- hafnium diselenide (HfSe2) (P63/mmc), nanosheet, 3 monolayers: DFT-r2SCAN calculated electronic band gap 0.55 eV [measured: HfSe2 (P-3m1): band gap 1.13 eV (n-type)]
- In1 Sn1 (C2/m): WC (remark: doubtful: it includes the strain energy of another functional's geometry) heat of formation 0.01 eV/atom
- Na1 Nb1 S1 Se1 (P-6m2): DFT (LDA) calculated lowest direct band-gap energy E_dir 0.910 eV
- Al4 Ni3 Pt1 (Cmmm), (100) face, 11.6 Å thick: PET-OMat-S (machine-learned potential) specific surface energy 2.02 J/m²
- rutile hafnium oxide, (110) face, 6.9 Å thick: revPBE ionisation energy 7.29 eV
- Mo1 Si6 Ta1 W1 (Fmm2), (100) face, 9.1 Å thick: DFT-PBEsol specific surface energy 2.43 J/m²
- Fe1 Mo1 Pt2 (P4/mmm), (110) face, 7.7 Å thick: DFT-PBEsol work function 4.97 eV
- Si4 Ta1 Ti1 (F222), (110) face, 8.3 Å thick: DFT-PBE work function 4.01 eV
- W2MoS6 (Cm), sheet, 3 layers: PBE+D3(BJ) cleaving energy 0.57 J/m²
- C1 Ga2 O1 (P3m1), (11-20) face, 6.6 Å thick: DFT-PBEsol specific surface energy 1.20 J/m²
- Mo1 Nb1 S4 (Cm), nanosheet, 1 layer thick: r²SCAN+D3(BJ) average DOS within approximately ±0.2 eV of the Fermi level 0.450 states/eV per atom
- Hf3ZrSi4C8 (Cm): DFT-PBEsol hole conductivity effective mass (directional harmonic mean) 1.506 m₀, E_mix (ref. HfSiC2 and ZrSiC2, both Cm) -3.488 meV per atom
- InGaS3 (R3c), neutral Ga-on-In antisite, 40-atom cell, from the pure elements: DFT-PBEsol defect formation energy 0.08 eV
- H4 Li3 Na1 (Pm-3m): DFT-PBE highest Gamma-point phonon wavenumber of the calculated cell 1137 1/cm, E_mix (ref. NaH and LiH, both Fm-3m) 59.05 meV per atom
- Ge1 N8 Si4 Sn1 (R3m): DFT-PBE cell length a 5.702 Å, c-axis lattice parameter 14.27 Å
- Bi2 Se1 Te2 (R-3m), nanosheet, 1 layer thick: HSE06@PBE ionisation energy 5.66 eV
- ScN (I4/mmm), under -3% of biaxial strain in the (001) plane: DFT-PBE cell length a 3.094 Å, c-axis lattice parameter 4.588 Å
- Pd1 Pt1 Si1 (I-4m2), (100) face, 8.1 Å thick: DFT-PBEsol average DOS within approximately ±0.2 eV of the Fermi level 0.425 states/eV per atom
- Al2B2N3P (Cm): PET-MAD-S 1.6 (machine-learned potential) G_VRH 65.98 GPa, polycrystalline Young's modulus (Hill) 173.0 GPa, Poisson's ratio (Voigt–Reuss–Hill average) 0.311, v_L (polycrystal) 9.312 km/s, transverse wave speed c_T in a polycrystalline solid 4.877 km/s, Θ_D (elastic) 727.7 K
- Cs1 K1 O3 Pb1 (P21/m): MS2 (remark: doubtful: it includes the strain energy of another functional's geometry) E_mix (ref. Cs2PbO3 and K2PbO3, both Cmcm) -21.21 meV per atom
- LiAuAsCl (Pmmn), (010) surface, 7.1 Å film: DFT-PBEsol (remark: doubtful) average DOS within approximately ±0.2 eV of the Fermi level 0.291 states/eV per atom
- Cl6 K1 Rb1 Ti1 (F-43m), neutral potassium on the rubidium site, 36-atom cell, μ_i = μ_i(pure element): SevenNet-l3i5 (machine-learned potential) defect formation energy 0.10 eV
- Co23B6 (Fm-3m): DFT-PBE average DOS within approximately ±0.4 eV of the Fermi level 1.055 states/eV per atom, spin polarization around the Fermi energy -55.27 %, maximum atom-resolved spin moment 1.885 μB
- VNiSi (F-43m): DFT-PBE heat of formation -0.33 eV/atom
- S3 Te1 W2 (R3m), gallium replacing tungsten (next to 3 S and 3 Te), sublattice concentration 1/8: DFT-HSE06 (remark: doubtful) total magnetic moment per cell 0.500 μB, maximum atom-resolved spin moment 0.156 μB
- MgHf2O5 (Cmcm), (010) surface, 10.3 Å film: LAK (remark: doubtful: it includes the strain energy of another functional's geometry) specific surface energy 1.93 J/m²
- lithium thiophosphate (Li3PS4) (I-42m), neutral phosphorus on the sulfur site, 32-atom cell, μ_i = μ_i(pure element): r²SCAN+D4 (remark: doubtful: it includes the strain energy of another functional's geometry) defect formation energy 2.75 eV
- B5 C1 La1 (P4mm), (110) face, 14.7 Å thick: optB88-vdW work function 4.71 eV
- Mg5Au (R32), Ag substituting for Au, 1 in 4: DFT-r2SCAN (remark: doubtful: it includes the strain energy of another functional's geometry) substitution energy 0.89 eV
- Co1 Ni2 Si6 (P-3m1), (11-20) face, 5.6 Å thick: DFT-PBEsol ⟨d_NN⟩ 2.298 Å, geometric slab thickness excluding atomic radii 3.950 Å, shortest nearest-neighbor distance 2.274 Å
- anti-CdI2-type Ti2O (P-3m1), (10-10) surface, 12.9 Å film: DFT (LDA) work function 3.38 eV
- C1 Mo1 N1 Ta1 (P-6m2), chlorine replacing nitrogen, sublattice concentration 1/8: DFT-PBEsol cell length a 3.678 Å, c-axis lattice parameter 4.337 Å, doped-site bond distance d_avg, averaged over the 5 nearest neighbours 2.648 Å, change in cell volume per atom 4.894 %